Calculated properties

When the C2H4 adsorption complex on clean Rh(111) (non-dissociative adsorption, θ = 1.01 nm⁻²) is calculated with vdW-DF2, the shortest bond from adsorbate C to surface Rh is 2.26 Å.